DFT results

With HSE, we obtain for the complex formed by a substitutional germanium dopant and a substitutional sulfur dopant (GeC–SC) in diamond (C) (charge -1, spin 1/2, about Cs symmetry, nucleus: C with 4 C at 1.53 to 1.59 Å, 4.56 Å from the atom with the most spin) a ¹³C isotropic hyperfine parameter a_iso of 55.5 MHz, a dipolar ¹³C hyperfine coupling constant T (A∥ = a_iso + 2T) of -0.33 MHz, an integrated spin magnetization in the atom's Voronoi volume of 0.019 electrons and a site-projected net spin of s character (PAW sphere) of 0.007 electrons. Calculations on B on C's site next to Mg on Si's site in 4H-SiC [P63mc] (4H polytype, charge -2, spin 1/2, on the quasi-cubic site of C and the quasi-cubic site of Si, about C3v symmetry, nucleus: C with 4 Si at 1.86 to 1.92 Å, 2.95 Å from the atom with the most spin, mean of 3 alike) with HSE yield a ¹³C isotropic hyperfine parameter a_iso of 28.7 MHz, a dipolar ¹³C hyperfine coupling constant T (A∥ = a_iso + 2T) of 3.85 MHz, an integrated spin magnetization in the atom's Voronoi volume of 0.040 electrons, a site-projected net spin of s character (PAW sphere) of 0.004 electrons and an integrated p spin density inside the atomic PAW sphere of 0.020 electrons.